{"compound": "amorphous InGaZnO4 of low density (5.53 g/cm³)", "system": "Zn atom (bonded to 4 O at 1.89 to 2.06 Å), defect-free, quenched sample 1", "method": "HSE06 on r2SCAN geometries", "remark": "such values missed their lab check; a learned potential made the glass", "QCC C_Q for Zn-67 [MHz]": -24.1}